DFT results

formula; symmetry; functional; remark; result
CsOsO3N; Pnma; r2SCAN meta-GGA; has imaginary modes; low-frequency dielectric constant 5.4
SnTi3O7; P21/m; r2SCAN meta-GGA; has imaginary modes; "frequency of the most unstable phonon mode -79 cm⁻¹; upper limit of the phonon spectrum 952 cm⁻¹; highest LO phonon frequency at Γ 926 cm⁻¹"